BeCd2HgSe4 (space group Pmm2) | DFT (PBEsol) | volume 25.0 Å³ per atom
LaCeIr2Ga6 (space group Amm2, #38), (001) biaxial strain, ε = +1% | MACE-MPA-0 (machine-learned potential) | total energy per atom referenced to zero strain 0.800 meV atom⁻¹ | average in-plane normal stress (+ tensile, − compressive) 0.621 GPa
PtFe2 (space group Fm-3m, #225) | DFT (r2SCAN) | ΔHf 0.19 eV per atom
ScRhPtIn (space group I-4m2) | vdW-DF3-opt2 | density of electronic states g(E) within roughly 0.2 eV on either side of the Fermi level 0.306 states/eV per atom | Fermi velocity averaged over the Fermi surface 6.666 10⁵ m/s
Cu2GaAlSeS3 (space group P1, #1) | DFT (r2SCAN) | me* 0.20 mₑ
AlB2N3 (space group P63mc), at 4 GPa | DD-r²SCANH | calculated band-gap energy 5.99 eV
CaCdAsH (space group P63mc, #186), under uniaxial strain of +1.5% in the [11-20] direction, other dimensions fixed | GAM | lowest optical-branch frequency at the BZ center (negative for an imaginary mode) 51.83 1/cm
PdPbF6 (space group R-3m, #166) | PET-MAD-S 1.6 (machine-learned potential) | lowest optical-branch frequency at the BZ center (negative for an imaginary mode) -88.37 1/cm
TiPt6Si4 (space group P-6m2) | optB88-vdW | volume 15.5 Å³ per atom
HgAlSI (space group P3m1, #156) | DFT (PBEsol) | volume 28.7 Å³ per atom
BaAlSnH (space group P3m1, #156) | PBEsol on HSE06 bands + SOC (remark: doubtful) | hole mobility along the c axis at 300 K 173.1 cm2/V·s
Ru5Ga (space group Cmmm, #65), keeping the Fe5Ga lattice | MACE-MPA-0 (machine-learned potential) (remark: without LO-TO splitting) | highest phonon wavenumber at q = 0 (without LO–TO splitting) 367 1/cm
GaAlPN (space group Pmm2, #25) | PET-MAD-S 1.6 (machine-learned potential) | lowest optical-branch frequency at the BZ center (negative for an imaginary mode) 162.3 1/cm
SnSi2 (space group Imma), at 2 GPa | mBEEF | volume 23.5 Å³ per atom
AlB2As3 (space group Imm2, #44) | DFT (r2SCAN) | volume 16.5 Å³ per atom
La2TiInO6 (space group R-3, #148) | DFT (r2SCAN) | ΔHf -3.12 eV per atom